DFT-PBEsol predicts that a (111)-oriented L12 Mn$_3$Sb surface (6.5 Å film) has an electronic DOS in a window of about ±0.2 eV centered on the Fermi energy of 1.225 states/eV per atom, a spin polarisation of the electronic states near the Fermi level of -9.93 % and a largest on-site spin moment of 2.023 μB.